DFT results

Calculations on BaNi5 (P6/mmm) with DFT-r2SCAN yield a ρλ along the worst axis of 14.3 ×10⁻¹⁶ Ω m² and a current spin polarization of 7 %.

With DFT-r2SCAN, we obtain for Cr3RuRh6 (P2_1/m) a theoretical energy band gap of 0.00 eV.